First-principles data

rutile TiO2 with 1 B for Ti and 1 Ta for Ti in 16 formula units (lowest arrangement found, stress-free, space group P1, the ideal rutile cell's axes a ≤ b, single domain at 0 K and fixed strain) was studied in LDA (remark: the same calculation in r2SCAN+rVV10 missed its lab check; the rutile cell can't hold a distortion that may lower it; the cell is polar, so this may be a frozen ferroelectric's response; undoped rutile TiO2 comes out much too soft), where its large-signal ε_r (E ∥ c, ±1 MV/cm) equals 144, its field-induced polarization at 1 MV/cm along c (stiffer field polarity) equals 12.47 μC/cm2, its stored energy density at 1 MV/cm along c (stiffer field polarity) equals 5.93 J/cm³, its induced polarization at 1 MV/cm in the softer direction along the c axis equals 12.86 μC/cm2 and its stored energy density W at E = 1 MV/cm (E ∥ c, softer sense) equals 6.19 J/cm³.

Within PBEsol, Ruddlesden-Popper Sr5Ti4O13 with 1 Sn for Ti in 2 formula units (stress-free, space group P1, the ideal Ruddlesden-Popper cell's axes a ≤ b, single domain at 0 K and fixed strain) (remark: the same calculation in r2SCAN+rVV10 missed its lab check; functionals disagree on whether it's polar; the cell is polar, so this may be a frozen ferroelectric's response) is found to have a large-signal permittivity along b over ±1 MV/cm of 143, an induced polarization along b at 1 MV/cm (stiffer sense) of 11.06 μC/cm2, an energy storage density at 1 MV/cm along b, in the stiffer direction of 4.37 J/cm³, an electric-field-induced polarisation under 1 MV/cm in the more polarisable sense of the b axis of 14.17 μC/cm2 and an energy-storage density W at E = 1 MV/cm (E ∥ b, softer polarity) of 4.40 J/cm³.

Within PBEsol, a superlattice built from repeated rutile TiO₂/ZrO₂ (100) bilayers ((7/1) cation-plane superlattice, fully relaxed to zero stress, SG P2, undistorted rutile setting, single-domain, 0 K, constant strain) (remark: the same calculation in r2SCAN+rVV10 missed its lab check; the rutile cell can't hold a distortion that may lower it; functionals disagree on whether it's polar; the cell is polar, so this may be a frozen ferroelectric's response; undoped rutile TiO2 comes out much too soft) is found to have a relative permittivity perpendicular to the layers, evaluated between ±1 MV/cm of 133, a change in cross-plane polarization from 0 to 1 MV/cm of 11.73 μC/cm2 and a stored energy density at an out-of-plane field of 1 MV/cm of 5.96 J/cm³.

Within PBEsol, the anatase polymorph of TiO₂ with substitution of 1 Ti by Dy and 1 O by F in every 16 formula units (lowest-energy arrangement found, stress-free, space group Pm, axes of the ideal anatase cell with a ≤ b, single domain at 0 K, clamped strain) (remark: the same calculation in r2SCAN+rVV10 missed its lab check; functionals give different space groups; seems to include a switch that may be irreversible; the cell is polar, so this may be a frozen ferroelectric's response) is found to have a large-signal permittivity along b over ±1 MV/cm of 96.7, an induced polarization along b at 1 MV/cm (stiffer sense) of 5.72 μC/cm2, an energy storage density at 1 MV/cm along b, in the stiffer direction of 2.79 J/cm³, an electric-field-induced polarisation under 1 MV/cm in the more polarisable sense of the b axis of 11.23 μC/cm2 and an energy-storage density W at E = 1 MV/cm (E ∥ b, softer polarity) of 3.14 J/cm³.